PET-OMat-S (machine-learned potential) gives Ni₃PtSi₄ [Pm, #6] a Debye temperature derived from elastic moduli of 417.1 K.

SCAN predicts that a Cuᵢ[0] center in Pb₆SnS₇ [Immm, #71] (supercell size: 28 atoms, reference: pure elements) (remark: doubtful: it includes the strain energy of another functional's geometry) has a formation enthalpy of 1.15 eV.

DFT-PBEsol gives a V_Si[0] center (site 3 of 3) in WTiSi₃C₅ [P3m1, #156] (supercell size: 40 atoms, reference: pure elements) a formation enthalpy of 5.31 eV.

N12 gives a (100)-oriented CuInSn surface [P4/nmm, #129] (film 6.7 angstroms in thickness) a work function φ of 3.93 eV.

DFT-PBEsol predicts that Mn₂PtNi₉ [P3̄m1, #164] has a formation enthalpy of -0.06 eV/atom.

DFT-PBEsol gives a Zr_Ti center in Ti₂FePt [P4/mmm, #123] (1 out of 16) an electronic density of states near the Fermi level (within about 0.4 eV) of 0.901 states/eV per atom.

DFT-r2SCAN predicts that Mg₂ZrRh [I4/mmm, #139] has a cell parameter a of 4.332 Å, a c-axis length of 16.60 Å, a density of 5.176 g/cc, a mean nearest-neighbor separation of 2.831 Å and a closest atom–atom distance of 2.737 Å.

TM gives Ni₄SnSiO₈ [F4̄3m, #216] a highest spin moment of any atom of 1.621 μB and an enthalpy of mixing ΔH_mix from the Fd3̄m end members Ni₂SiO₄ and Ni₂SnO₄ of -170.1 meV per atom.